Computed values

short-circuited TiC(111)/wz-Al0.67Sc0.33N(0001)/TiC(111) heterostructure with each electrode terminated by its Ti plane, monodomain ordered-alloy ferroelectric (zigzag minority-cation chains) 8 cation layers thick, B1 TiC constrained to its in-plane lattice, abrupt interfaces
functional: PBEsol on r2SCAN+rVV10 geometries
remark: not checked against measurements; the electrode is strained by up to 7.1%; a band edge is near the Fermi level in r2SCAN+rVV10, so carriers may spill into the film
out-of-plane electric field E_film (negative if opposed to the polarization P): -2.1 MV/cm

short-circuited Mo(110)/Hf0.5Zr0.5O2(001)/Mo(110) capacitor with a polar Pca2_1 film, 8 cation layers thick, ordered alloy, bcc Mo strained to match the film, abrupt single-domain model, polarization referenced to cubic fluorite, top interface with all outermost cations replaced by Y and 1/2 O removed per outermost cation, polarization pointing toward that interface
functional: RPBE on r2SCAN+rVV10 geometries
remark: not checked against measurements
out-of-plane electric field E_film (negative if opposed to the polarization P): -3.1 MV/cm

capacitor stack at 0 V (film: wurtzite Al0.67Sc0.33N (0001), both electrodes: Ti-terminated TiB2 (0001)), 8 cation layers thick, ordered alloy with zigzag minority-cation chains, AlB2-type TiB2 strained to match the film, abrupt interfaces, single domain
functional: PBEsol on r2SCAN+rVV10 geometries
remark: not checked against measurements; the electrode is strained by up to 6.8%; sensitive to spin
out-of-plane electric field E_film (negative if opposed to the polarization P): 5.8 MV/cm

short-circuited W(110)/Hf0.5Zr0.5O2(001)/W(110) capacitor with a polar Pca2_1 film, 8 cation planes thick, ordered alloy, bcc W strained to fit the film, abrupt single-domain model, polarization counted from cubic fluorite, with 1/2 O removed for each outermost cation at its top interface, polarized away from the top interface
functional: RPBE on r2SCAN+rVV10 geometries
remark: not checked against measurements
out-of-plane electric field E_film (negative if opposed to the polarization P): 1.6 MV/cm

Ta(111)/wz-AlN(0001)/Ta(111) heterostructure under short-circuit conditions, 8 cation layers thick, bcc Ta strained to match the film, abrupt interfaces, single domain
functional: TASK on r2SCAN+rVV10 geometries
remark: not checked against measurements; an electrode reconstructed
out-of-plane electric field E_film (negative if opposed to the polarization P): 0.9 MV/cm

polar o-phase (Pca21) HfO2 (001) layer between two grounded Ni-terminated NiSi2 (001) contacts, monodomain ferroelectric 8 cation layers thick, NiSi2 (CaF2 structure) constrained to its in-plane lattice, abrupt interfaces, polarization with respect to Fm-3m fluorite
functional: r2SCAN+rVV10
remark: not checked against measurements; the electrode is strained by up to 6.7%
out-of-plane electric field E_film (negative if opposed to the polarization P): 0.6 MV/cm

RuO2(110)/BaTiO3(001)/RuO2(110) capacitor (P4mm film, O-terminated electrodes) under short-circuit conditions, 11 cation planes thick, ending in TiO2, rutile RuO2 strained to fit the film, abrupt single-domain model
functional: LDA on r2SCAN+rVV10 geometries
remark: not checked against measurements; sensitive to spin
out-of-plane electric field E_film (negative if opposed to the polarization P): -0.2 MV/cm

short-circuited Ti(0001)/HfO2(001)/Ti(0001) capacitor with a polar Pca2_1 film, 8-cation-layer monodomain film, sharp interfaces, hcp Ti electrodes strained to the film lattice, P referenced to cubic fluorite
functional: r2SCAN+rVV10
remark: not checked against measurements
out-of-plane electric field E_film (negative if opposed to the polarization P): -2.0 MV/cm

tetragonal (P4mm) KNbO3(001) sandwiched between short-circuited Pd(001) electrodes, 17 cation planes thick, ending in KO, fcc Pd strained to fit the film, abrupt single-domain model
functional: RPBE on r2SCAN+rVV10 geometries
remark: not checked against measurements
out-of-plane electric field E_film (negative if opposed to the polarization P): -2.2 MV/cm

tetragonal (P4mm) BaTiO3(001) sandwiched between short-circuited Ag(001) electrodes, 17 cation planes thick, ending in TiO2, fcc Ag strained to fit the film, abrupt single-domain model
functional: PBEsol on r2SCAN+rVV10 geometries
remark: not checked against measurements; sensitive to the k-mesh; sensitive to spin; carriers spilled into the film in r2SCAN+rVV10, so barriers and fields reflect a pinned band edge, not the interface
out-of-plane electric field E_film (negative if opposed to the polarization P): -0.2 MV/cm

shorted capacitor of monoclinic (P21/c) HfO2 (001) between Si-ended CoSi2(001) electrodes, 8 cation planes thick, clamped to the polar phase's lattice, twofold axis a along the polar phase's long axis, fluorite-type CoSi2 strained to fit the film, abrupt single-domain model
functional: PBEsol on r2SCAN+rVV10 geometries
remark: not checked against measurements; the electrode is strained by up to 5.6%
strength of the electric field in the film perpendicular to its plane: 0.0 MV/cm

a shorted capacitor of polar (Pca21) Hf0.5Zr0.5O2 (001) between Ti-ended TiN(111) electrodes, 8 cation planes thick, ordered alloy, rock-salt TiN strained to fit the film, abrupt single-domain model, polarization counted from cubic fluorite, with 1 O added for each outermost cation at its top interface, polarized away from the top interface
functional: LDA on r2SCAN+rVV10 geometries
remark: not checked against measurements; the film became distorted at an interface
out-of-plane electric field E_film (negative if opposed to the polarization P): -5.2 MV/cm